compound, system, functional, remark, result
MoOCl₄* dissociation to MoCl₄* + O* on NH/Mo(110) with 10.7 NH species/nm², 1.12 nm² cell, r2SCAN+rVV10//rev-vdW-DF2, "the same calculation in rev-vdW-DF2 missed its lab check on clean surfaces' barriers; the layer rearranges into a higher form than its reference, and a lower one may exist", "activation energy from the adsorbed reactant 0.58 eV; saddle-point energy with respect to the gaseous reactant -3.46 eV; TS energy shift, covered minus clean surface, gas-referenced 3.15 eV"
the reaction Ru(CH3)Cp(CO)2* → Ru(CH3)Cp(CO)* + CO* on Ru(0001), -, optB88-vdW//rev-vdW-DF2, the same calculation in rev-vdW-DF2 missed its lab check; the saddle has no imaginary mode on a rigid slab; it probably has a faster way to split, activation energy from the adsorbed reactant 0.07 eV; saddle-point energy with respect to the gaseous reactant -2.58 eV
elementary step Mo((CH₃)₃CN)(NH₂)* → Mo(NH₂)* + (CH₃)₃CN* over β-Mo₂N(001) with mixed Mo/N termination, -, r2SCAN+rVV10//rev-vdW-DF2, the same calculation in rev-vdW-DF2 missed its lab check; the program warned about an electronic state, activation energy from the adsorbed reactant 1.64 eV
dissociation of adsorbed BH₂OC(CH₃)(CHC(CH₃)(O)) into acac* and BH₂* on Rh(211), acac: acetylacetonate, r2SCAN+rVV10//rev-vdW-DF2, the same calculation in rev-vdW-DF2 missed its lab check; the slab's lower magnetic state isn't used, activation energy from the adsorbed reactant 0.91 eV; saddle-point energy with respect to the gaseous reactant -2.31 eV